At the r²SCAN level, an additional O atom in a-TiB2 (mean over cells) (remark: not checked against measurements; the glass itself settled at a site, which makes this unsure; the glass itself settled at a saddle, which makes this unsure; a most stable site has a host atom moved to another place, and a lower one may have been missed; an unconverged hop may be higher; a lower path may have been missed; a learned potential made the glass) shows a zero-point energy correction to the activation energy for diffusion of -0.03 eV. According to r²SCAN molecular dynamics, the recoil ejection of H2O from the surface of SiO2 α-quartz (0001) with 9.7 Q2 silanols per nm², subsequently modified by adding 4.2 HCl per nm² (kick along the outward normal to the group H2O as a whole, which has 1 O-Si bond to the surface and whose O lies 3.30 Å below the highest atom, 1.44 nm² cell at 0 K, one trajectory after a recoil of 7.016 eV) (remark: may be off, as the trajectory didn't conserve energy well) has a maximum retarding force on the recoiling H2O fragment of 6.99 eV/Å, a H2O height relative to its initial position at maximum force of 0.70 angstrom, an ejection angle from the surface normal as the H2O clears the surface of 19 °, an in-plane centre-of-mass kinetic energy of the H2O group as it comes free of 0.06 eV, an internal kinetic energy E_kin,int of H2O on clearing the surface of 0.72 eV and a kinetic energy in the slab upon escape of the H2O species of 1.51 eV. At the rev-vdW-DF2 level, the reaction Ni(cyclo[CCHCHCHCH])(NO)* → Ni(NO)* + cyclo[CCHCHCHCH]* on Al-terminated Ni2Al3(10-11) (remark: this method missed its lab check; the surface itself rearranges; a lower path, on which other bonds change too, may exist; DFT didn't follow the whole path) shows an activation energy from the adsorbed reactant of 1.47 eV. At the ωB97X-D3(BJ) level, gas-phase ligand exchange between AlF3 and BBr3 to form AlBrF2 and BBr2F shows a reaction entropy change ΔS at 298 K and a pressure of 1 bar of 19.6 J/(mol K) and a ΔZPE of reaction of 1.9 kJ mol⁻¹.